ordered Ge1.5Si1.5N4 (Cc) | PET-MAD-S 1.6 (machine-learned potential) | lowest zone-center optical phonon frequency (negative if imaginary): 133.3 1/cm
Sn3ZrSe8 (P-3m1) | MACE-MPA-0+D3(BJ) (machine-learned potential) | lowest zone-center optical phonon frequency (negative if imaginary): 14.75 1/cm
HgZnSe2 (P63mc) | PET-MAD-S 1.6 (machine-learned potential) | lowest zone-center optical phonon frequency (negative if imaginary): 22.41 1/cm
SnO2 (P6222) | rigid-ion Morse (force field) | lowest zone-center optical phonon frequency (negative if imaginary): 22.14 1/cm
Pb2V2O7 (Fd-3m) | DFT-PBE | lowest zone-center optical phonon frequency (negative if imaginary): -336.9 1/cm
ordered GaSe0.5S0.5, 2D sheet | DFT-PBE | lowest zone-center optical phonon frequency (negative if imaginary): 63.62 1/cm
graphite (C) (P63/mmc), -0.5% biaxial strain in the (0001) plane | optB88-vdW | lowest zone-center optical phonon frequency (negative if imaginary): 49.80 1/cm
Al2NP (P-6m2) | DFT (LDA) | lowest zone-center optical phonon frequency (negative if imaginary): -286.6 1/cm
ZnAl2 (P-3m1) | PET-OMAD-S (machine-learned potential) | lowest zone-center optical phonon frequency (negative if imaginary): 105.5 1/cm
fluorite-type CoSi2 (Fm-3m), under uniaxial strain of +3% in the [111] direction, other dimensions fixed | GFN1-xTB (tight binding) | lowest zone-center optical phonon frequency (negative if imaginary): 272.9 1/cm
HfSi4C5 (I-4m2) | PET-MAD-S 1.6+D3(BJ) (machine-learned potential) | lowest zone-center optical phonon frequency (negative if imaginary): 106.3 1/cm
Nb4VC2N3 (P-6m2) | MACE-MPA-0 (machine-learned potential) | lowest zone-center optical phonon frequency (negative if imaginary): 87.98 1/cm
LiNiP (Pnma) | PET-OMat-S (machine-learned potential) | lowest zone-center optical phonon frequency (negative if imaginary): 124.2 1/cm
GeSi3C3Sn (P3m1) | PET-OMat-S (machine-learned potential) | lowest zone-center optical phonon frequency (negative if imaginary): 88.42 1/cm
Fe6Zn2CSe (P4/mmm) | MACE-MPA-0 (machine-learned potential) | lowest zone-center optical phonon frequency (negative if imaginary): -203.8 1/cm
TiW (Cmmm), ε_biax = +2% in the (001) plane, all other strains zero | EAM (force field) | lowest zone-center optical phonon frequency (negative if imaginary): 89.83 1/cm
L12 Pt3Ag (Pm-3m) | DFT (r2SCAN) | lowest zone-center optical phonon frequency (negative if imaginary): 120.9 1/cm
MgScGaSnN4 (Pm) | DFT (r2SCAN) | lowest zone-center optical phonon frequency (negative if imaginary): 105.9 1/cm
CdSc2O4 (Fd-3m) | DFT-PBE | lowest zone-center optical phonon frequency (negative if imaginary): 120.7 1/cm
ordered Mg0.5Zn0.5Se (P-4m2), biaxial ε_∥ = +1%, (100) plane | PET-MAD-S 1.6 (machine-learned potential) | lowest zone-center optical phonon frequency (negative if imaginary): 79.42 1/cm
Ca3ZnF8 (Cmmm) | PET-MAD-S 1.6 (machine-learned potential) | lowest zone-center optical phonon frequency (negative if imaginary): -72.12 1/cm
ordered Na0.5Li0.5FeP (P4mm) | MACE-MPA-0 (machine-learned potential) | lowest zone-center optical phonon frequency (negative if imaginary): 166.9 1/cm
WZ InP | PET-OMAD-S (machine-learned potential) | lowest zone-center optical phonon frequency (negative if imaginary): 52.67 1/cm
HgZn2SeTe2 (P3m1) | DFT-PBEsol | lowest zone-center optical phonon frequency (negative if imaginary): 24.38 1/cm